{"compound": "Ba2O6TiZr", "space_group": "P4/mmm", "system": "+3% uniaxial strain along [110]", "method": "r2SCAN meta-GGA", "V/N [Å^3/atom]": 14.1}
{"compound": "Cu2SeTe", "space_group": "P-6m2", "method": "PET-OMAD-S (machine-learned potential)", "V/N [Å^3/atom]": 18.1}
{"compound": "Al6TaTi", "space_group": "Cmmm", "system": "-3% biaxial strain in the (001) plane", "method": "DFT (PBEsol)", "V/N [Å^3/atom]": 14.8}
{"compound": "CdZnAsI", "space_group": "R3m", "system": "-3% biaxial strain in the (0001) plane", "method": "PET-OMAD-S (machine-learned potential)", "V/N [Å^3/atom]": 29.2}